First-principles data

We ran r²SCAN+rVV10 on HBr on H-terminated 4H-SiC(000-1), all top-layer C dangling bonds capped by H (non-dissociative adsorption, θ = 1.02 nm⁻²) and found that its surface distortion energy is 0.01 eV, its molecular deformation energy on adsorption is 0.00 eV, its interaction energy of the deformed adsorbate and surface is -0.19 eV, its nonlocal dispersion contribution to the adsorption energy is -0.11 eV, its ZPE change on adsorption is 0.02 eV and its highest-frequency harmonic mode of the adsorbate is 2561 1/cm.

When Mo(CO)6 on aminated monoclinic HfO2(001) bearing 3.8 nm⁻² bridging NH2 and 3.8 nm⁻² bridging OH (non-dissociative adsorption, θ = 0.95 nm⁻²) is calculated with r²SCAN+rVV10 (remark: the surface is metastable, as it has a lower form), the surface distortion energy is 0.02 eV, the molecular deformation energy on adsorption is 0.01 eV, the interaction energy of the deformed adsorbate and surface is -0.67 eV and the nonlocal dispersion contribution to the adsorption energy is -0.46 eV.

We ran r²SCAN+rVV10 on SiH3(NMe2) adsorbed on bare tetragonal SrTiO3(001), SrO-ended (non-dissociative adsorption, θ = 0.83 nm⁻²) (remark: the real surface's reconstruction is left out) and found that its surface distortion energy is 0.49 eV, its molecular deformation energy on adsorption is 2.49 eV, its interaction energy of the deformed adsorbate and surface is -5.10 eV and its nonlocal dispersion contribution to the adsorption energy is -0.35 eV.

We ran r²SCAN+rVV10 on the TaCl5 + bare TiN(111) (Ti-terminated) system (non-dissociative adsorption, θ = 1.08 nm⁻²) (remark: the program warned about an electronic state; may include a change of the slab's magnetic state; the slab's magnetism is unchecked; the slab's magnetism is probably much exaggerated; at best metastable, as a reacted form is lower in r2SCAN+rVV10) and found that its surface distortion energy is 0.21 eV, its molecular deformation energy on adsorption is 1.90 eV, its interaction energy of the deformed adsorbate and surface is -8.13 eV, its nonlocal dispersion contribution to the adsorption energy is -0.82 eV, its ZPE change on adsorption is 0.01 eV and its highest-frequency harmonic mode of the adsorbate is 334 1/cm.